First-principles data

CuAl2 in I4/mcm, free-standing 0.99 nm thick (110) film, 9 atomic layers, both faces Al-terminated and cut 1.35 Å above the next Al layer, with 4.9 Cl atoms/nm² adsorbed in an ordered layer on the top face, 300 K, current along [001]
functional: RPBE on rescaled r²SCAN geometries
remark: not checked against measurements
ballistic conductance per width (Fermi level shifted by -0.2 eV): 7.09 G₀/nm
ballistic conductance per width (Fermi level shifted by -0.1 eV): 7.51 G₀/nm
ballistic conductance per width (Fermi level shifted by +0.1 eV): 5.82 G₀/nm
ballistic conductance per width (Fermi level shifted by +0.2 eV): 5.82 G₀/nm

gaseous Ru(MeCp)(NH2), name: amido(methylcyclopentadienyl)ruthenium
functional: binary-encounter-Bethe (BEB) theory on G0W0 levels//ωB97X-D3(BJ)
remark: not checked against measurements
total electron-impact ionization cross section at 8 eV: 0.407 Å²
total electron-impact ionization cross section at 10 eV: 1.79 Å²
total electron-impact ionization cross section at 12 eV: 3.56 Å²
total electron-impact ionization cross section at 15 eV: 6.64 Å²
total electron-impact ionization cross section at 20 eV: 12.1 Å²
total electron-impact ionization cross section at 30 eV: 19.5 Å²

CoSi2 in Fm-3m, Cd migration by the vacancy mechanism, on Si's site, paired with a vacancy of Si
functional: PBEsol on r²SCAN geometries
remark: the same calculation in r2SCAN missed its lab check; a structure wasn't relaxed in its final electronic state
activation energy of diffusion at a fixed vacancy concentration: 0.64 eV

hydroxylated MgO(111), with 13.1 bridging OH per nm², band of the O-H stretch of weakly hydrogen-bonded OH bonded to three Mg (2 modes per cell) at the reacting site after the step O-H* + Hf(NMe2)4 → O-Hf(NMe2)3* + HNMe2, 0.9 nm² cell
functional: r²SCAN+rVV10
remark: such values missed their lab check in r2SCAN+rVV10; the product may have lower forms
harmonic wavenumber of the band's lowest mode: 3888 cm-1
harmonic wavenumber of the band's highest mode: 3895 cm-1

amorphous ternary oxide containing indium and gallium in a mole ratio of 1 to 1, In atom (bonded to 6 O; 3.70 Å from the defect) at an O vacancy with one H 2.6 Å away (charge -1; as H on metal; the missing O was bonded to 2 In and 1 Ga; the metals nearest to the vacant site are Ga at 1.6 Å, In at 1.9 Å, In at 2.0 Å, Ga at 3.6 Å and In at 3.7 Å)
functional: HSE06 on r²SCAN geometries
remark: such values missed their lab check, which had only other elements; a learned potential made the glass; metals trap two of the electrons, and in HSE06 such forms are almost never as stable as charge +1; the sign means little, as η is near 1
quadrupole coupling C_Q of ¹¹⁵In: -164 MHz

β-Si3N4(0001) with 6.0 OH and 6.0 NH per nm², etch step (*N)SiF3 + HF(g) + H2O(g) → *NH + H2O(g) + SiF4(g) (HF breaking the last Si-N back bond, with H2O as the proton's relay; once the site has reacted with 2 HF), 1.50 nm² cell
functional: r²SCAN+rVV10
remark: not checked against measurements; the reference surface relaxed to a lower form; the surface is metastable, as it has a lower form
reaction energy (from the separated reactants to the separated products): -0.74 eV
reaction energy (from the separated reactants to the adsorbed products, before desorption): -1.68 eV
desorption energy of both gaseous products: 0.95 eV

cubic BN in F-43m, no. 216, molybdenum in an interstitial position, neutral charge state, defect density 1×10²⁰ cm⁻³
functional: HSE06 (partly with r²SCAN force constants) + T-matrix and Boltzmann transport
remark: the same calculation in r2SCAN missed its lab check; from a small supercell, whose images affect the defect strongly
mean phonon-defect scattering rate (3 THz): 9.7 ns⁻¹
mean phonon-defect scattering rate (4 THz): 70 ns⁻¹
mean phonon-defect scattering rate (6 THz): 640 ns⁻¹
mean phonon-defect scattering rate (8 THz): 430 ns⁻¹
mean phonon-defect scattering rate (12 THz): 350 ns⁻¹
mean phonon-defect scattering rate (16 THz): 280 ns⁻¹

amorphous ternary oxide containing gallium and zinc in a mole ratio of 1 to 2, H atom (neighbours Ga at 1.60 Å (which has 3 O); nearest O at 2.73 and 2.73 Å) at an O vacancy holding one H (charge 0; as H on metal; the missing O was bonded to 3 Ga; nearest metals Ga at 1.7 Å, Ga at 1.9 Å, Ga at 2.3 Å, Zn at 3.4 Å and Zn at 3.7 Å)
functional: DFT (r2SCAN)
remark: not checked against measurements; a learned potential made the glass; it may ionize in a larger cell; this form is never the stable one in HSE06
isotropic ¹H hyperfine coupling: 94 MHz
principal ¹H hyperfine value (smallest in size): 89.0 MHz
principal ¹H hyperfine value (middle in size): 90.0 MHz
principal ¹H hyperfine value (largest in size): 104 MHz

Si-Si scission by OH⁻(aq) (Si model cluster: SiH(SiH<sub>3</sub>)<sub>2</sub>-SiH<sub>3</sub>), 3 additional explicit H₂O, etchant at 1 mol L⁻¹, associative reaction path
functional: PBE0-D3(BJ)/SMD//B3LYP-D4
remark: this method missed its lab check
Gibbs energy of the product complex relative to the separated reactants (25 °C): -32.1 kJ/mol

monoclinic AuAl in P2<sub>1</sub>/m, no. 11, O at a vacancy of Au near Au on Al's site, replacing one 2e Al atom whose nearest neighbor is Au at 2.59 Å, cell with β = 92°
functional: r²SCAN + defect scattering theory
remark: not checked against measurements
residual resistivity in the dilute limit (averaged over directions): 25.5 μΩ cm per at.%
residual resistivity in the dilute limit (along a): 38.1 μΩ cm per at.%
residual resistivity in the dilute limit (along b): 22.5 μΩ cm per at.%
residual resistivity in the dilute limit (along c): 15.8 μΩ cm per at.%

orthorhombic HfO<sub>2</sub> in Pca2<sub>1</sub>, no. 29, titanium incorporated on the hafnium sublattice, charge +1, spin 1/2, about C1 symmetry, nucleus: Ti with 7 O at 1.89 to 2.26 Å, part of the defect, 2.14 Å from the atom with the most spin
functional: PBEsol on HSE06 geometries
remark: not checked against measurements; a lower, rearranged state exists; the electron may be partly the host's own
quadrupole coupling eQVzz/h of ⁴⁷Ti: 30.3 MHz

W2C in P-31m, F trapped at a vacancy of W, F next to 3 W and 1 C, including the vacancy's formation, F taken from F2 gas, removed W referred to the pure element
functional: r²SCAN+rVV10 on rescaled r²SCAN geometries
remark: not checked against measurements
solution energy (without zero-point energy): -0.61 eV
solution energy (with zero-point energy from r2SCAN): -0.58 eV